At the ωB97M-V//ωB97X-D3(BJ) level, gaseous YBr3 (name: yttrium tribromide) shows a Br 4p character of the vertically ionized orbital of 100 % and an RMS radius of the orbital vacated by vertical ionization of 2.8 Å.
According to ωB97M-V//ωB97X-D3(BJ), gaseous NbBr5 (name: niobium pentabromide) has a Br 4p character of the vertically ionized orbital of 99 % and an RMS radius of the orbital vacated by vertical ionization of 2.3 Å.